DFT results

Compound	Space group	Case	Method	Result
ScZr3N4	Cmmm	spin-orbit: if heavy	phonons alone in r²SCAN, at 300 K	phonon-limited resistivity at 300 K in r2SCAN, with any correction for spin-orbit coupling 16.59 μΩ cm; mean free path of electrons at 300 K in r2SCAN, with any correction for spin-orbit coupling 5.7 nm
Cu2ZnGeTe2S2	Pmn2_1	(010) facet	r2SCAN meta-GGA	ionization potential 4.93 eV
Na4CdP2	R-3m	-	r²SCAN with independent particles and HSE06's gap	spread of the onset of absorption between polarisations 0.37 eV; electronic permittivity by independent particles 5.73
Mg2Al2TeSe4	P-3m1	(0001) facet	r²SCAN+rVV10	surface energy 0.12 J/m2
beta-Li3TaO4	C2/c	-	r2SCAN meta-GGA	shear modulus 65 GPa; Young's modulus 161 GPa
BaC4O4	I4/mcm	-	HSE06 with spin-orbit coupling	theoretical band gap 4.15 eV
In2O(PO4)	P-1	-	r²SCAN's bands fitted to HSE06's (with spin-orbit coupling)	band gap of the bands used, in HSE06 with spin-orbit coupling 3.45 eV
Bi3ScMo2O12	C2/c	-	r2SCAN meta-GGA	volume 14.1 Å³/atom